DFT results

## hydrogenated amorphous silicon carbide (SiC:H) with 42% H (modelled as Si40C44H60), reaction Si-C + HBr → Si-Br + H-C of one molecule with one Si-C bond, at one 1.92 Å bond picked as typical, with the attacked Si bonded to 4 C, and the leaving C to 2 H and 2 Si at angles of 103°, 109° and 120° to the bond
r2SCAN+rVV10 results
remark: not checked against measurements; the glass is a bond-switching model
energy of the molecule beside the bond before it reacts (relative to the free gas and the empty glass): 3.13 eV

## clean (-111) face of HfO2 in the monoclinic phase, I atom (bonded to 2 Hf of the surface) of reacted SiI4 (split into I3Si (on Hf and O) and I (on Hf)), adsorbate coverage of 0.76 per nm²
HSE06 ΔSCF on r2SCAN+rVV10 geometries results
remark: not checked against measurements; other products may be lower
core-level I 3d5/2 binding-energy shift (relative to I bonded to Si in gaseous SiI4): -2.57 eV

## SiGe (space group F-43m) doped with S to 1.5×10²¹ cm⁻³ (6.25% substitution of Ge), ordered alloy phase, periodic dopants in the neutral charge state, undoped r2SCAN lattice vectors, spin-orbit effects omitted
LAK on r2SCAN geometries results
remark: not checked against measurements; its carriers are neither clearly free nor bound; the conduction band edge is ill-defined
shift on doping of the lowest level into which the conduction band edge splits: -0.375 eV
spectral weight of the lowest level into which the conduction band edge splits: 57 %
shift on doping of the second-lowest level into which the conduction band edge splits: 0.214 eV
spectral weight of the second-lowest level into which the conduction band edge splits: 34 %

## monoclinic ZrO2 (P2_1/c), technetium-for-zirconium substitution (Tc_{Zr}), charge +2, spin 1/2, about C1 symmetry, nucleus: Zr with 7 O at 2.04 to 2.27 Å, 3.44 Å from the atom with the most spin
HSE06 results
remark: hardly checked against measurements for such a metal; the isotropic part is numerically unsure by about 3 MHz; the isotropic part lacks core polarization
principal ⁹¹Zr hyperfine value (smallest in size): -12.0 MHz
principal ⁹¹Zr hyperfine value (middle in size): -12.5 MHz
principal ⁹¹Zr hyperfine value (largest in size): -17.8 MHz